First-principles data

PBE0 gives Cu substituting for Zn in Cd2ZnTe3 (I-4m2) (1 in 5) (remark: doubtful: the step to a band edge, which was taken from another method's bands, may not hold here) a calculated gap between filled and empty levels of 0.648 eV.
DFT (PBEsol) predicts that Au at the Cd position (site 1 of 3) in ordered Cd0.75Hg0.25Se (No. 156) (1 out of 12) has a calculated gap between filled and empty levels of 0.000 eV.
AM05 gives Sn at the In position (site 2 of 3) in ordered In0.6Al0.4N (No. 160) (1 out of 12) a calculated gap between filled and empty levels of 0.000 eV.
r²SCAN+D4 predicts that C at the N position in Al2 Ga1 In1 N4 (No. 111) (1 out of 16) (remark: doubtful) has a calculated gap between filled and empty levels of 0.678 eV.
SCAN gives a neutral O monovacancy (6-fold site) in Ba1 O6 Pb1 Zr2 (No. 38) (calculated in a cell of 30 atoms) (remark: doubtful) a calculated gap between filled and empty levels of 0.205 eV.
DFT (PBEsol) predicts that O at the As position (site 4 of 4) in Al3 As4 B1 (No. 156) (1 out of 16) has a calculated gap between filled and empty levels of 0.000 eV.
DFT (PBE) predicts that a neutral Hg-on-Se antisite (site 2 of 4) in Hg4SnGeSe8 (C2) (28-atom cell) has a calculated gap between filled and empty levels of 0.090 eV and a calculated widest gap near the Fermi level of 0.202 eV.
HSE03 gives a neutral Si monovacancy (site 9 of 10) in C1 Ge1 Si10 (No. 1) (calculated in a cell of 36 atoms) a calculated gap between filled and empty levels of 0.118 eV.